* GeC in R-3m, +3% uniaxial strain along [1-100], other dimensions held: GFN1-xTB (tight binding) conduction-band effective mass 0.12 m0
* B2NP in I-42d, +1.5% biaxial strain in the (110) plane, other dimensions held: vdW-DF-C09 conduction-band effective mass 0.34 m0
* Sc2GaN3 in I4/mmm: rev-vdW-DF2 (remark: doubtful) conduction-band effective mass 0.26 m0
* YGaN2 in P-4m2, -3% biaxial strain in the (001) plane: DFT (PBEsol) conduction-band effective mass 0.23 m0
* AlB₃N₄ in P4̄3m: r2SCAN meta-GGA conduction-band effective mass 0.40 m0
* Al₂InN₃ in I4̄m2, (001)-plane biaxial strain: -3%: GLLB-SC conduction-band effective mass 0.26 m0
* MgZnTe2 in P3m1: DFT-LDA conduction-band effective mass 0.11 m0
* cubic perovskite potassium magnesium trifluoride, under 9 GPa pressure: DFT (PBE) conduction-band effective mass 0.52 m0
* C in Fd-3m, +1.6% uniaxial strain along [001]: GFN1-xTB (tight binding) conduction-band effective mass 0.38 m0 [experiment: unstrained C (diamond, Fd-3m): electron mass 0.386 m_e (single crystal, conductivity, time-resolved cyclotron resonance)]
* scheelite strontium tungsten oxide: r2SCAN+rVV10 conduction-band effective mass 3.13 m0
* antifluorite Rb2Te in Fm-3m: DFT-LDA conduction-band effective mass 0.28 m0
* FeNbAs in F4̄3m: DFT-LDA conduction-band effective mass 0.28 m0